Computed values

Calculations on BaCu2As2 (I4/mmm) with SevenNet-0 (machine-learned potential) yield an enthalpy of formation of -0.54 eV atom⁻¹.
With DFT (LDA), we obtain for cubic Sc-Ga compound ScGa2 (Fd-3m) (remark: doubtful: it includes the strain energy of another functional's geometry) an enthalpy of formation of -0.58 eV atom⁻¹.
With PBE+D3(BJ), we obtain for a sheet of ZrSnSe4 (P2/m) (1 layer) an enthalpy of formation of -0.69 eV atom⁻¹.
Calculations on hexagonal MgMn6Ge6 (magnesium manganese germanide) (P6/mmm) with DFT-r2SCAN yield an enthalpy of formation of -0.14 eV atom⁻¹.